compound; symmetry; system; functional; result
ZnInGe; No. 216; -; PET-OMAD-S (machine-learned potential); lowest Γ-point phonon frequency excluding acoustic modes (imaginary reported as negative) 83.43 cm-1
PtPdNiSi6; No. 44; -; PBEsol; N(E) within ~0.2 eV of EF 0.290 states/eV per atom
alpha-WP2; -; uniaxial strain ε = +1.5% along [010]; PBEsol; "longest P bond length in the first coordination shell 2.760 Å; avg. transverse strain εT -0.255 %"
L12 PtAu3; No. 221; uniaxial [111] strain of +1%, laterally clamped; PBEsol; "ΔE vs. the undeformed cell 1.200 meV atom⁻¹; uniaxial normal stress (compression negative) 2.428 GPa"